DFT results

[HSE06 (partly with r2SCAN force constants) + T-matrix and Boltzmann transport] 4H-SiC in P63mc, interstitial B, 4H polytype, charge +1, no free-carrier scattering, 1e20 defects/cm³ (remark: the same calculation in r2SCAN missed its lab check on dopants that give free carriers; the defect's scattering is probably a little low; from a small supercell, whose images affect the defect strongly): phonon thermal conductivity normal to the c-axis at room temperature = 297 W m-1 K-1, κL ∥ c at room temperature = 261 W m-1 K-1
[LAK on r2SCAN geometries] amorphous InGaZnO4 of low density (4.75 g/cm³), In atom (bonded to 5 O at 2.05 to 2.24 Å) (the lower in coupling of 2 such), defect-free, quenched sample 3 (remark: such values missed their lab check, which had only other elements; a learned potential made the glass): ¹¹⁵In NMR quadrupolar coupling parameter C_Q = -210 MHz
[rev-vdW-DF2] reaction Hdmpd* → dmpd* + H* on Ru(10-11), Hdmpd: 2,4-dimethyl-1,3-pentadiene, dmpd: 2,4-dimethylpentadienyl (remark: not checked against measurements): energy of reaction with all species adsorbed separately = -0.61 eV
[RPBE//rev-vdW-DF2] the reaction AlCpCl* → Al(Cp)* + Cl* on Al/Rh-terminated RhAl(110) (remark: this method puts whole depositions too far uphill): energy of reaction with all species adsorbed separately = -0.28 eV
[transition-state theory on r2SCAN+rVV10] a-SiO₂ slab with 4.1 surface OH per nm², reaction O-H* + Mo(PhEt)2 → O-Mo(PhEt)(PhEt·H)* (Mo(PhEt)2 = bis(ethylbenzene)molybdenum) at a full inhibitor layer of butylphosphonic acid (bound by BuPO3H2 + OH* → PC4H10O3* + H2O; 3.4 per nm²), less one molecule per cell,, 1.45 nm² cell, gas at 10 Pa (remark: not checked against measurements; a spectator ligand has slipped on or left its metal; an unconfirmed saddle; one patch of a glass that a learned potential made; the slab has a lower form; with estimated vibrations): lg(r_net / s⁻¹) per site, competing pathways excluded, T = 150 °C = -27.8, lg(r_net / s⁻¹) per site, competing pathways excluded, T = 250 °C = -22.8, lg(r_net / s⁻¹) per site, competing pathways excluded, T = 350 °C = -19.4
[r2SCAN on r2SCAN+rVV10 geometries] hydroxylated monoclinic HfO2(-111), with 2.3 terminal OH and 2.3 bridging OH per nm², C atom (bonded to 3 H and C; 1.9 Å above the adsorbate-free surface's top heavy atom) of intact adsorbed ZnEt2, coverage 0.76 per nm²: initial-state Bader charge of C (no core hole) = 0.10 e, net Bader charge of the core-ionized carbon atom, core-hole charge included = -1.07 e, Bader electron gain ΔN of the adsorbate in response to core ionization (overestimates the transferred charge) = 0.14
[PBEsol on HSE06 geometries] diamond cubic Si in Fd-3m, interstitial vanadium (V, which isn't a vacancy), charge +1, spin 2, about D2d symmetry, nucleus: V with 10 Si at 2.47 to 2.75 Å, part of the defect and with the most spin (remark: transition-metal guests' couplings missed their lab check; the ground state is unsure; not a gapped ground state in this method; the orbital term is left out, and may be large): isotropic ⁵¹V hyperfine coupling constant = -40.2 MHz, vanadium-51 axial hyperfine parameter b (with A∥ = a + 2b) = -1.74 MHz
[ωB97M-V/SMD//B3LYP-D4 with no outer waters and a literature proton hydration energy] aqueous half-reaction [RuF3(OH)2(H2O)]⁻ + e⁻ ⇌ [RuF3(OH)2(H2O)]²⁻ (remark: this method missed its lab check; the method's mean absolute error on like measurements is 0.49 V): standard reduction potential vs. SHE = 0.02 V